Crystal	Space group	Case	Method	Remark	Result
AlN (amorphous)	-	one He atom, static structure, most stable location in one simulation box, center-to-nearest-atom distance in undisturbed glass: 2.29 Å, shortest contact: He···Al 2.34 Å	r2SCAN+rVV10	a learned potential made the glass	helium partial charge from Bader analysis -0.06 e; max. atomic displ. (host atoms) 0.08 Å; E_strain (glass) 0.03 eV
Si3N4 (amorphous)	-	one He atom, at the TS, bottleneck of one cell, ring = 4 Si + 4 N, d(bottleneck center–nearest atom) = 1.75 Å in the unperturbed host, guest–host d_min = 1.98 Å for He···N	r2SCAN+rVV10	a learned potential made the glass	helium partial charge from Bader analysis -0.07 e; max. atomic displ. (host atoms) 0.26 Å; E_strain (glass) 0.33 eV
low-density amorphous SiO2	-	one He atom, at the TS, bottleneck of one cell, ring = 9 Si + 9 O, d(bottleneck center–nearest atom) = 2.86 Å in the unperturbed host, guest–host d_min = 2.88 Å for He···O	r2SCAN+rVV10	the glass is a bond-switching model	helium partial charge from Bader analysis -0.01 e; max. atomic displ. (host atoms) 0.01 Å; E_strain (glass) 0.00 eV
GaAs	F-43m	interstitial He at the extrinsic stacking fault on (111), charge 0	r2SCAN (VASP)	-	He Bader charge (most energetically favorable site at or next to the fault plane) -0.1 e; distance from He to its nearest Ga neighbor at the most energetically favorable site within or next to the fault 2.608 Å; Bader charge of He far from the fault -0.1 e; shortest nearest-neighbour distance d(He–Ga) at a site remote from the fault 2.503 Å; relaxation volume at a bulk-like site far from the fault plane 4.1 Å3
hydrogenated amorphous silicon carbide (SiC:H) with 42% H (modelled as Si40C44H60)	-	one He atom, at one cell's bottleneck, centred 1.22 Å from the nearest atom of the undisturbed glass, closest contact He to H 2.04 Å, at the transition state	r2SCAN+rVV10	the glass is a bond-switching model	helium partial charge from Bader analysis -0.03 e; max. atomic displ. (host atoms) 0.99 Å; E_strain (glass) 0.09 eV
Zr2Al2O7 (amorphous)	-	one He atom, transition state for passage through the bottleneck of one cell (ring of 1 Al, 3 Zr and 4 O), centred 1.63 Å from the nearest atom of the undeformed glass, tightest contact He to O at 1.90 Å	r2SCAN+rVV10	a learned potential made the glass	helium partial charge from Bader analysis -0.05 e; max. atomic displ. (host atoms) 0.33 Å; E_strain (glass) 0.53 eV
cubic Si	Fd-3m	He interstitial at the (111) intrinsic stacking fault, defect charge of 0	r2SCAN (VASP)	-	helium Bader net charge at the most energetically favourable site within the fault -0.1 e; minimum He–Si separation for the most stable site within the fault 2.550 Å; Bader charge of He far from the fault -0.1 e; shortest nearest-neighbour distance d(He–Si) at a site remote from the fault 2.401 Å; relaxation volume at a bulk-like site far from the fault plane 4.2 Å3